Calculated properties

Within PBE, SnCSi10 (Pm, #6) is found to have an energy of mixing from SnSi5 and CSi5 in the P3m1 structure of -12.76 meV/atom.